Calculated properties

We ran HSE06 on r2SCAN geometries on the 24 Ga atoms in InGaZnO4 with an amorphous structure (defect-free, quenched sample 6) (remark: such values missed their lab check; a learned potential made the glass) and found that its mean size of the quadrupole coupling C_Q of ⁷¹Ga (over all) is 15.5 MHz, its mean size of the quadrupole coupling C_Q of ⁷¹Ga (over the 10 bonded to 4 O) is 14.5 MHz and its mean size of the quadrupole coupling C_Q of ⁷¹Ga (over the 12 bonded to 5 O) is 16.9 MHz.